[rVV10] NbMn2Te6 (#12), (010) biaxial strain, ε = -1.6%: distance from manganese to the furthest atom in its first coordination sphere = 2.726 Å, lattice strain Δd/d_0 of the (010) planes = 0.558 %
[DFT-LDA] Ta4N5 (I4/m) (remark: doubtful: it includes the strain energy of another functional's geometry): enthalpy of formation = -1.49 eV atom⁻¹
[PET-OMat-S (machine-learned potential)] InGaAl5P7 (#160): lowest optical phonon frequency at Γ (imaginary shown as negative) = 41.59 cm^-1
[r²SCAN] CV2 (#60), P = 10 GPa (remark: doubtful: two programs disagree under PBEsol): reflectance R at λ = 589 nm = 57.07 %, real part of the complex refractive index at 589 nm = 3.831, Im(ñ) at 589 nm = 3.515
[r²SCAN] YFe2Ge2 (#139), (001) biaxial strain, ε = +1.5% (remark: doubtful: it relaxed to a cell whose proportions differ from the given one's by over 8%): cell volume per atom = 17.1 Å3/atom
[HSEsol] TiCuAgF8 (#156), P = 16 GPa (remark: doubtful): magnetic moment = 0.11 μB per atom
[HSE] BaPd2Sb2 (#139), +1.2% [100] uniaxial strain: density of states within about 0.2 eV of the Fermi energy = 0.358 states/eV per atom
[GW (G₀W₀@r2SCAN)] beta-SnS (#63): calculated energy gap = 0.77 eV; vs observed: SnS (orthorhombic, Pnma): band gap 1.08 eV
[AM05+SOC] antiperovskite Co4N, +2% [001] uniaxial strain: magnetic moment = 1.24 μB per atom
[GGA-PBEsol] MnFe2PdNi2 (#99): density of states within about 0.2 eV of the Fermi energy = 0.799 states/eV per atom, spin polarization P close to the Fermi level = -42.59 %, Voigt–Reuss–Hill shear modulus = 82.80 GPa, aggregate Young's modulus Y (VRH) = 215.0 GPa, elastic stiffness constant C11 = 301.5 GPa, elastic stiffness constant C12 = 52.54 GPa
[DFT-LDA] C24H12Cl6 (#2): calculated energy gap = 1.40 eV
[r²SCAN] MgCu7S5Se3 (#156), (0001) biaxial strain, ε = +0.5%: unit cell dimension a = 3.759 Å, cell length c = 24.82 Å, ρ_calc = 4.736 g cm⁻³, mean NN distance = 2.275 Å, shortest Se–neighbor distance in the first coordination shell = 2.353 Å, distance from selenium to the furthest atom in its first coordination sphere = 2.483 Å
[r2SCAN+D3(BJ)] TaVW6S12Se4 (Imm2) (remark: doubtful: it includes the strain energy of another functional's geometry): enthalpy of formation = -0.93 eV atom⁻¹
[rev-vdW-DF2] NbWRe2Te8 (Pmm2): density of states within about 0.4 eV of the Fermi energy = 0.527 states/eV per atom
[PET-OMat-S (machine-learned potential)] Y2CuZn4Ga3 (#115): bulk modulus = 79 GPa
[HSE] LaY3Zn3Ga (#160), ordered R3m structure with 50% unlike-atom pairs: calculated energy gap = 0.00 eV